the tetragonal polymorph of ZrO2 (P42/nmc) with 6.25% of its cation sites taken by In and 6.25% by Ta (stress-free, Zr28In2Ta2O64 SQS supercell, one configuration) was studied in r²SCAN+rVV10, where its mass density equals 6.424 g cm⁻³ and its ω_eff of the polar phonons equals 189 cm-1.
I adatom on free-standing monolayer 2H-MoS2 was studied in dielectric-dependent range-separated hybrid r²SCAN, where its favored charge state with the Fermi energy at the gap centre equals 0.00 e, its most positive thermodynamically stable charge equals 1 e and its most negative thermodynamically stable charge equals -1 e.
Within DFT (r2SCAN), an In atom (bonded to 5 O; 3.77 Å from the defect) at an O vacancy holding two H (charge +2; as one H on metal and a hydroxyl; the missing O was bonded to 3 In; nearest metals In at 2.1 Å, In at 2.5 Å, Zn at 2.8 Å, In at 2.9 Å and Zn at 3.4 Å) in amorphous In-Ga-Zn oxide (In:Ga:Zn = 4:2:3) (remark: such values missed their lab check, which had only other elements; a learned potential made the glass) is found to have a ¹¹⁵In quadrupolar coupling constant C_Q of -236 MHz and an electric-field-gradient (EFG) asymmetry η of 0.11.
Within PBEsol (partly with r²SCAN force constants) + T-matrix and Boltzmann transport, a Na dopant on a Zn site in rhombohedral ZnInGaO4 (IGZO) (R3m, No. 160) (modeled as ordered, 1 x 10^20 defects per cm^3 of charge -1, ignoring phonon scattering by free carriers, mean over all directions) (remark: the same calculation in r2SCAN missed its lab check on dopants that give free carriers; the defect's scattering is probably a little low; the change in the bonds probably reaches beyond the atoms calculated; the real, disordered material conducts heat much less well) is found to have a κ_lat at 300 K with boundary scattering (L = 20 nm) of 5.13 W/m·K, a κ_lat at 300 K with boundary scattering (L = 100 nm) of 8.99 W/m·K and a κ_lat at 300 K with boundary scattering (L = 1000 nm) of 15.2 W/m·K.
the elementary step N(CH3)2* + O* → CH3NCH2* + OH* on Ru(0001) was studied in harmonic transition-state theory on optB88-vdW//rev-vdW-DF2 (remark: the same calculation in rev-vdW-DF2 missed its lab check on barriers), where its 200 °C forward rate constant per site at unit coverages, log10(k/s⁻¹) equals -1.5, its 300 °C forward rate constant per site at unit coverages, log10(k/s⁻¹) equals 1.0, its 400 °C forward rate constant per site at unit coverages, log10(k/s⁻¹) equals 2.7 and its 300 °C reverse rate constant per site at unit coverages, log10(k/s⁻¹) equals 4.1.
A surface Hf atom (bonded to 6 O, and to Cl of the adsorbate; 0.9 Å below the adsorbate-free surface's top heavy atom) beside the adsorbed product of the step MoO2Cl2 → MoO2Cl* + Cl* on clean monoclinic HfO2(-111) slab (0.76 nm⁻² coverage) was studied in r²SCAN ΔSCF on r²SCAN+rVV10 geometries (remark: its lab check passed, but had no case like this; the product may have lower forms; less sure for a transition metal in a compound), where its XPS chemical shift of Hf 4f7/2 from the substrate component equals 0.48 eV, its initial-state term of ΔE_B(Hf 4f7/2) relative to the substrate line equals 0.45 eV and its final-state (screening) contribution to the Hf 4f7/2 binding energy shift from the substrate line equals 0.03 eV.
Within DD-PBE0 on HSE06 geometries, interstitial Fe in β-Si3N4 (P63/m) (charge -2, spin 1, about Cs symmetry, nucleus: Fe with 4 Si at 2.29 to 2.42 Å and 3 N at 2.37 to 2.45 Å, part of the defect and with the most spin) is found to have an integrated spin magnetization in the atom's Voronoi volume of 2.427 electrons.
the gas-phase dissociation ZrCp2Cl2 → ZrCp2Cl + Cl was studied in ωB97M-V//ωB97X-D3(BJ) (remark: not checked against measurements), where its BDE at 0 K equals 4.37 eV.
Within transition-state theory on HSE06-D3(BJ)//r²SCAN+rVV10, the reaction Ru(tmm)(CO)3 → Ru(tmm)(CO)2* + CO (Ru(tmm)(CO)3 = tricarbonyl(trimethylenemethane)ruthenium) at a full inhibitor layer of ethanol (bound by EtOH + OH* → C2H5O* + H2O; 4.7 per nm²), less one molecule per cell, on a-Ta2O5 with a surface OH coverage of 4.7 per nm² (1.27 nm² supercell, gas pressure 10 Pa) (remark: not checked against measurements; a higher saddle may lie on the way; from a constrained structure, not a true saddle; one patch of a glass that a learned potential made; the constraint may raise the top; the slab has a lower form; with estimated vibrations) is found to have a log10 of the net turnover frequency in s⁻¹ at 150 °C, neglecting competing reactions of -36.4, a log10 of the net turnover frequency in s⁻¹ at 250 °C, neglecting competing reactions of -29.6 and a log10 of the net turnover frequency in s⁻¹ at 350 °C, neglecting competing reactions of -25.0.
Within r²SCAN+rVV10, GaEt3 adsorbed on bare Co(0001) (molecularly adsorbed at 1.19 per nm²) (remark: at best metastable, as a reacted form is lower in r2SCAN+rVV10) is found to have a Bader net charge on the adsorbed molecule or its fragments of -0.28 e, a ΔΦ_ads of -0.84 eV and a modulus of the adsorbate's Hirshfeld-projected spin magnetic moment of 0.06 μB.
Within rev-vdW-DF2//r²SCAN+rVV10, the reaction Mo(NMe2)4 → Mo(NMe2)3* + NMe2* (Mo(NMe2)4 = tetrakis(dimethylamido)molybdenum) on clean tungsten (110) surface (1.13 nm² periodic slab model) (remark: r2SCAN+rVV10 missed its lab check on barriers; a higher saddle may lie on the way; a lower, reacted state exists; other bonds change too; the adsorbed molecule has a nearly broken bond) is found to have an activation energy from the adsorbed state of 0.05 eV.
Within DFT (r2SCAN), a free-standing 2.99 nm thick (100) film of Al (Fm-3m) (15 atomic layers, 300 K, current along [001]) (remark: not checked against measurements) is found to have a ballistic conductance divided by width (G_b/W) of 51.6 G₀/nm, a ballistic electrical conductance divided by cross-section area of 1.34 ×10¹⁵ S/m², a ratio of ballistic conductance per cross-sectional area to that of the bulk of 0.905 and a σ/σ_bulk (same constant τ) of 0.870.
the reaction SiClI* → SiI* + Cl* on Co/Si-terminated CoSi(100) was studied in RPBE//rev-vdW-DF2 (remark: not checked against measurements), where its reaction energy E_rxn, non-interacting separate adsorbates equals -0.13 eV.
The reaction P-O + H2O → P-OH + H-O of one molecule with one P-O bond in amorphous phosphosilicate with a 1:8 phosphorus-to-silicon atom ratio (represented by Si32P4O74) (one bond chosen as representative, 1.59 Å long, coordination 4 O at the attacked P and 2 P at the leaving O, angle at that O 133°) was studied in r²SCAN+rVV10 (remark: the glass is a bond-switching model; the highest of 2 saddles; the H passes by way of another atom; a higher saddle may lie on the way), where its ZPE correction to the TS energy (relative to the gas-phase molecule and the empty glass) equals 0.00 eV.
Within DFT (r2SCAN), a Zn atom (bonded to 4 O; 3.58 Å from the defect) (the higher in coupling of 2 such) at interstitial H (charge -1; as H on metal; nearest metals Zn at 1.7 Å, Zn at 1.7 Å, Zn at 2.6 Å, Zn at 2.6 Å and Zn at 2.7 Å) in non-crystalline In-Zn oxide of metal composition In:Zn = 1:3 (remark: such values missed their lab check; a learned potential made the glass; usually not the lowest form at this charge) is found to have a ⁶⁷Zn NMR quadrupolar coupling parameter C_Q of -14.4 MHz and an electric-field-gradient (EFG) asymmetry η of 0.56.
gaseous InMe(O2CH) (name: (formato)(methyl)indium) was studied in B2GP-PLYP-D3(BJ)//ωB97X-D3(BJ) (remark: not checked against measurements), where its vertical IP equals 7.80 eV, its IE_ad equals 6.75 eV, its electron affinity at the fixed neutral geometry equals 1.40 eV, its EA (adiabatic) equals 1.92 eV and its vertical detachment energy of the anion equals 2.33 eV.